Computed values

initially bare Mo(110), then modified (added N: 1.2 per nm²), recoil ejection of N from the surface, kick along the outward normal to the N atom, which has 4 N-Mo bonds to the surface and is outermost, 0.84 nm² cell at 0 K, one trajectory after a recoil of 6.955 eV; r²SCAN molecular dynamics; kinetic energy of the N along the normal (at 5.74 fs) 5.19 eV; kinetic energy of the N along the normal (at 13.21 fs) 2.28 eV; kinetic energy of the N along the normal (at 25.07 fs) 0.93 eV; kinetic energy of the N along the normal (at 41.5 fs) 0.50 eV; kinetic energy of the N along the normal (at 61.15 fs) 0.34 eV